Simulation summary

formula, system, method, remark, result
bare W(110), "C atom (in C2H6N; bonded to 3 H and N; one of 2 alike) of the adsorbed product of the step Hf(NMe2)4 → Hf(NMe2)3* + NMe2*, coverage 0.88 per nm²", PBEsol ΔSCF on r²SCAN+rVV10 geometries, not checked against measurements; the product may have lower forms, "core-level C 1s binding-energy shift (relative to C bonded to 3 H and N in gaseous Hf(NMe2)4, a mean over 8 such atoms, after adding the adsorbate-free surface's work function) -0.69 eV"
adsorbate-free CoSi2(111) cut to expose an intact Si-Co-Si sandwich layer, "C atom (bonded to 3 H and Al) of intact adsorbed AlMeCl2, surface coverage 0.91 nm⁻²", PBEsol ΔSCF on r²SCAN+rVV10 geometries, "not checked against measurements; at best metastable, as a reacted form is lower", "core-level C 1s binding-energy shift (relative to C bonded to 3 H and Al in gaseous AlMeCl2, after adding the adsorbate-free surface's work function) -2.06 eV"